First-principles data

MgGa [Cmcm], In substituting for Mg, 1 in 12 by vdW-DF-cx (remark: doubtful: it includes the strain energy of another functional's geometry) -> substitution energy 0.43 eV